First-principles data

crystal; symmetry; functional; remark; C44 [GPa]; Poisson's ratio νH in the Hill approximation; longitudinal sound speed in the polycrystalline material [km/s]; S-wave velocity of the polycrystalline material [km/s]; Debye temperature (elastic) [K]
trigonal Cd₂AsBr; No. 156; DFT (LDA); doubtful: the cell is unstable against strain in DFT; 4.92; 0.426; 2.861; 1.028; 112.3